At the AM05 level, oxygen incorporated on the fluorine sublattice (OF) (3-fold site) in orthorhombic strontium difluoride (on 1 of 16 sublattice sites) shows a calculated widest gap near the Fermi level of 5.365 eV and a calculated gap between filled and empty levels of 0.468 eV.
At the LDA+SOC level, YTaSi₂ (yttrium tantalum silicide) (space group No. 26) shows a density of states within about 0.4 eV of the Fermi level of 0.341 states/eV per atom.
According to DFT-PBE, the (010) surface plane of TaPO (space group No. 14) (film 11.4 angstroms in thickness) has a surface energy of 1.1 J/m².
According to HSE03, Si substituting for Sb in LiZnSb (space group F-43m) (1 in 8) (remark: doubtful) has a net spin moment of the cell of 0.249 μB and a largest spin moment on one atom of 0.025 μB.
At the DFT (LDA) level, a neutral Al-on-V antisite in AlVSe4 (space group I-4) (under +1.2% of biaxial strain in the (001) plane, 30-atom cell) (remark: doubtful: the moment doesn't fit the electron count, so bands are partly filled on this k-mesh) shows a net spin moment of the cell of 1.547 μB and a largest spin moment on one atom of 0.097 μB.
At the DFT-PBEsol level, In₂SiGeO₇ (space group No. 8) shows a mean distance from Si to its 4 nearest neighbours of 1.644 Å and a mean distance from Ge to its 4 nearest neighbours of 1.756 Å.
At the DFT (r2SCAN) level, a (110)-oriented slab of triiron aluminide (thickness ~8 Å, Ru replacing the outermost Fe atoms) shows a calculated band gap of 0.0 eV.
At the DFT-PBEsol level, BiSb₃Te₆ (space group No. 8) shows a volume of 31 Å³ per atom.
At the DFT-PBEsol level, Ga₅AsSb₄ (space group No. 8) shows a bulk modulus of 54 GPa.
At the DFT-PBE level, RbGa₃ intermetallic (space group No. 119) shows a volume of 26 Å³ per atom.
At the GW (G0W0 from PBE) level, WMoSeTeS2 (space group P3m1) (remark: doubtful) shows a calculated band gap of 1.0 eV.
At the DFT-PBE level, lithium incorporated on the silver sublattice (LiAg) (next to 4 Br and 2 Cl) in Ag₄Br₃Cl (space group No. 221) (on 1 of 16 sublattice sites) shows a calculated widest gap near the Fermi level of 0.713 eV and a calculated gap between filled and empty levels of 0.713 eV.
According to HSE06@PBE, GeSi₂N₄ (space group No. 6) has a calculated band gap of 5.2 eV.
At the DFT-PBE level, TaNb₃N₄ (tantalum niobium nitride) (space group No. 187) shows a lattice constant a of 2.958 Å and a lattice constant c of 11.55 Å.
According to DFT-PBEsol, cesium trichlorotitanate(III) (space group No. 221) (remark: not the ground state) has a formation energy of -1.7 eV per atom. As measured, CsTiCl3 (P63/mmc) has a formation enthalpy of -245.7 kcal/mol.
At the DFT-PBE level, the (11-20) surface of CuPt-ordered InGaSb2 (space group R3m) (4.4 Å film) shows an ionization energy of 4.8 eV.